Calculated properties

Q: What does r2SCAN+rVV10 give for dichlorobis(cyclopentadienyl)hafnium adsorbed on a full inhibitor layer of acetic acid (bound by AcOH → C2H3O2* + ½ H2; 7.6 per nm²) on Ru(0001) (clean surface) (1.57 nm² supercell) (remark: not checked against measurements)?
A: The non-dissociative adsorption energy (negative if bound) is -0.47 eV.